Calculated properties

low-density a-InGaZnO4 (ρ = 4.75 g/cm³), 24 Ga atoms, undefected host, quenched structure no. 8 / r2SCAN (remark: not checked against measurements; a learned potential made the glass) / atom-to-atom spread (1σ) of the initial-state Ga 1s shift 0.22 eV / min. Ga 1s ΔEB (initial state, vs. mean) -0.46 eV / most positive initial-state Ga 1s chemical shift from the average binding energy of these gallium atoms 0.37 eV